| compound | space group | system | theory | remark | isotropic ⁶⁹Ga hyperfine coupling a [MHz] | axial ⁶⁹Ga hyperfine coupling b (A∥ = a + 2b) [MHz] |
|---|---|---|---|---|---|---|
| GaN | - | vacancy on the gallium sublattice, charge 0, spin 3/2, about C3v symmetry, nucleus: Ga with 4 N at 1.94 to 1.96 Å, 4.93 Å from the atom with the most spin | HSE06 hybrid DFT | the isotropic part lacks core polarization | -2.89 | -0.05 |
| β-Ga2O3 | C2/m | magnesium-for-gallium substitution, charge 0, spin 1/2, on the Ga site with 6 O at a mean 2.00 Å, about C1 symmetry, nucleus: Ga with 6 O at 1.93 to 2.09 Å, 2.09 Å from the atom with the most spin | r2SCAN on HSE06 geometries | the isotropic part lacks core polarization; in a test radical the isotropic part was over 25% off the all-electron value | -41.6 | 0.53 |
| ZnGaInO4 | P2/m | platinum-for-gallium substitution, Ga and Zn ordered in rows, charge 0, spin 1/2, about Cs symmetry, nucleus: Ga with 5 O at 1.88 to 2.14 Å, 5.46 Å from the atom with the most spin | DD-PBE0 on HSE06 geometries | the isotropic part lacks core polarization | 7.50 | 0.45 |
| zinc-blende GaAs | F-43m | As on Ga's site, charge +1, spin 1/2, about Td symmetry, nucleus: Ga with 4 As at 2.45 to 2.46 Å, 4.63 Å from the atom with the most spin, mean of 12 alike | r2SCAN on HSE06 geometries | the isotropic part lacks core polarization; in a test radical the isotropic part was over 25% off the all-electron value | -0.99 | -0.13 |
| GaP | - | hydrogen interstitial, charge 0, spin 1/2, about C3v symmetry, nucleus: Ga with 4 P at 2.35 to 2.38 Å and 1 H at 2.53 Å, 3.9 Å from the atom with the most spin, mean of 3 alike | r2SCAN on HSE06 geometries | this charge is never the stable one; the isotropic part lacks core polarization; in a test radical the isotropic part was over 25% off the all-electron value | 239 | 8.47 |